First-principles data

Compound; Symmetry; Functional; R at λ = 450 nm [%]; R at λ = 550 nm [%]; R at λ = 633 nm [%]; R at λ = 650 nm [%]
monoclinic Sr4Mg3Ag2; C2/m, no. 12; DFT-r2SCAN; 63; 71; 72; 73
tetragonal Sr2NiIr3Sb4; P-4m2, no. 115; DFT-r2SCAN; 40; 44; 49; 52
Sc2RhGa; Fm-3m; DFT-r2SCAN; 41; 26; 34; 37
orthorhombic Pt2O3 (platinum(III) oxide); Cmmm, no. 65; DFT-r2SCAN; 30; 39; 43; 42
La5PTe4; I4/mmm; r²SCAN+rVV10; 21; 19; 15; 14
Sc5PtCu2; I4/mcm; DFT-r2SCAN; 41; 51; 55; 56
tetragonal ScTiRh2; P4/mmm, no. 123; DFT-r2SCAN; 43; 43; 48; 49
hexagonal Mg2Ru12P7; P-6, no. 174; DFT-r2SCAN; 53; 52; 52; 52
tetragonal Ru2TaIn; P4/mmm, no. 123; DFT-r2SCAN; 55; 54; 51; 51
tetragonal YSi3; I4/mmm, no. 139; DFT-r2SCAN; 61; 61; 63; 63
orthorhombic Ta2WAu; Cmmm, no. 65; DFT-r2SCAN; 53; 59; 59; 60
orthorhombic Ba2SiS; Cmcm, no. 63; r²SCAN+rVV10; 31; 28; 27; 28